Calculated properties

We ran PBEsol on InAl3P2As2 (space group I212121, #24) and found that its density ρ is 3.713 g/cc, its average nearest-neighbor distance is 2.421 Å, its a-axis length is 5.670 Å, its b is 5.672 Å and its lattice constant c is 22.67 Å.

We ran PBE on Pb3ZrTi2O9 (space group Cmm2, #35) (at 5 GPa) and found that its a-axis length is 5.597 Å, its lattice constant c is 4.221 Å, its density ρ is 7.975 g/cc, its average nearest-neighbor distance is 2.025 Å and its first-shell Zr bond distance (max.) is 2.086 Å.

When HfTiMoN3 (space group P3m1) is calculated with r2SCAN, the density of states N(E) averaged over approximately EF ± 0.2 eV is 0.459 states/eV per atom.

We ran GFN1-xTB (tight binding) on InGa5N6 (space group Cm, #8) (under biaxial strain of -1% in the (001) plane) and found that its V/N is 13.4 Å3/atom.

We ran PBEsol on C14 TaMn2 (under biaxial strain of -1.6% in the (0001) plane) and found that its density of states N(E) averaged over approximately EF ± 0.4 eV is 1.374 states/eV per atom, its ΔE vs. the undeformed cell is 9.347 meV per atom and its mean in-plane normal stress in the tension-positive convention is -7.297 GPa.

When Ca3Mn7BC (space group P-3m1) is calculated with PBE, the a-axis length is 5.385 Å and the lattice constant c is 14.73 Å.

We ran PBEsol on ScTaO4 (space group Cmc21, #36) (under biaxial strain of +1% in the (001) plane) and found that its first-shell Sc bond distance (max.) is 2.557 Å and its lattice strain Δd/d0 of the (001) planes is -0.511 %.

When γ-TiCu (space group P4/nmm, #129) (at 6 GPa) is calculated with PBEsol, the a-axis length is 3.037 Å, the lattice constant c is 5.774 Å, the density ρ is 6.949 g/cc, the average nearest-neighbor distance is 2.534 Å, the min. Ti–1NN distance is 2.573 Å and the first-shell Ti bond distance (max.) is 3.087 Å. Experiment gives TiCu (amorphous) at ambient pressure a density of 6.25 g/cm³. Experiment gives TiCu (γ, tetragonal, P4/nmm) at ambient pressure a = 3.13, c = 5.91 Å (X-ray powder diffraction).

When HfAgGa2 (space group P4/mmm, #123) (under biaxial strain of -1.5% in the (001) plane) is calculated with PBE, the density of states N(E) averaged over approximately EF ± 0.2 eV is 0.329 states/eV per atom, the Fermi velocity averaged over the Fermi surface is 7.085 10⁵ m/s and the mean in-plane normal stress in the tension-positive convention is -2.759 GPa.

We ran HSE06 on ZnO (space group P4/mmm, #123) (under biaxial strain of -1.2% in the (001) plane) (remark: doubtful: the step to a band edge, which was taken from another method's bands, may not hold here) and found that its calculated smallest valence-to-conduction band gap at the same k-point is 3.868 eV. When unstrained ZnO (P63mc) is measured, the band gap is 3.2 eV (300 K).

When MoSSe (space group P-6m2, #187) (+2.25% shear deformation between [11-20] and [1-100]) is calculated with HSE06@PBE, the calculated smallest valence-to-conduction band gap at the same k-point is 1.478 eV.

We ran Stillinger-Weber (force field) on ordered ZnS0.6Se0.4 (space group R3m, #160) (+1.5% shear deformation between [11-20] and [1-100]) and found that its ΔE vs. the undeformed cell is 0.450 meV per atom and its τ is 0.469 GPa.